Computed values

Formula; Space group; Case; Theory; Remark; Incompressibility [GPa]; observed
CoNiInSb; Pmma; -; GGA-PBEsol; -; 126; -
CaRu2BGe2; P4/mmm; -; GGA-PBEsol; -; 148; -
NpCl3; P63/m; -; GGA-PBEsol; -; 39; -
Cd2HgSSe2; #36; -; SevenNet-l3i5 (machine-learned potential); -; 48; -
MnCo3; #194; -; GGA-PBEsol; doubtful; 223; -
NaCaLaBr6; P3; -; PET-MAD-S 1.6 (machine-learned potential); -; 36; -
Ni3AuIn2; P6/mmm; -; PET-OMat-S (machine-learned potential); -; 109; -
NiAuIn4; #123; -; PET-OMat-S (machine-learned potential); -; 60; -
Cs2US4; #139; -; HSE; -; 25; -
Pt4Ge; #2; -; PET-OMat-S (machine-learned potential); -; 203; -
Cd2As2O7; #2; -; GGA-PBEsol; -; 92; -
RuGaCl6; R-3; -; r²SCAN; -; 45; -
In5AlSb3As3; #156; -; r²SCAN; -; 51; -
CaSiS3; #221; -; GAM; -; 71; -
wurtzite CdTe; #186; -; optB88-vdW; -; 37; CdTe (zincblende, F-43m): bulk modulus = 44.5 GPa
LiSc2Ni; P4/mmm; -; MACE-MPA-0 (machine-learned potential); -; 33; -
Sc4SiPS2; #67; -; PET-OMat-S (machine-learned potential); -; 93; -
NbNi7; Fm-3m; -; GGA-PBEsol; -; 227; -
YGeSi; #63; -; MACE-MPA-0 (machine-learned potential); -; 72; -
Ru2PtAl3; #123; -; SevenNet-l3i5 (machine-learned potential); -; 204; -
C28F14S2; #2; -; rVV10; -; 13; -
Co3In2; #164; -; r²SCAN; -; 111; -
W2Mo2Ni; #1; -; EAM (force field); -; 236; -
Rb2CdPb; #63; using the Cs2CdPb cell parameters; r²SCAN; -; 7; -